cubic antiperovskite Sr3SiO in #221 by DFT (PBEsol) (remark: without LO-TO splitting) → top optical phonon 289 cm-1
Ga2Al2B3P7 in R3m by MACE-MPA-0 (machine-learned potential) (remark: without LO-TO splitting) → top optical phonon 584 cm-1
AlAgNiTi in #216 by DFT (PBEsol) (remark: without LO-TO splitting) → top optical phonon 336 cm-1
TlCs2I3 in #71 by PET-OMAD-S (machine-learned potential) (remark: without LO-TO splitting) → top optical phonon 78 cm-1